Calculated properties

[rSCAN] Hf2S (dihafnium sulfide) (space group P63/mmc, No. 194), biaxially strained by -0.75% in the (0001) plane: E_strain = 2.148 meV/atom, direction-averaged in-plane stress σ_ip (positive for tension) = -1.877 GPa
[LDA] Ti2HfS6 (space group P-31m, No. 162), biaxially strained by -1.5% in the (0001) plane: E_strain = 4.654 meV/atom, direction-averaged in-plane stress σ_ip (positive for tension) = -2.677 GPa
[PBEsol] alpha-lead(IV) oxide (space group Pbcn, No. 60), +1.2% [001]/[100] shear strain: E_strain = 0.299 meV/atom, shear component of the stress tensor = 0.581 GPa
[r2SCAN] K4HClBr2 (space group P2/m, No. 10), biaxially strained by +1.5% in the (001) plane: E_strain = 1.084 meV/atom, direction-averaged in-plane stress σ_ip (positive for tension) = 0.356 GPa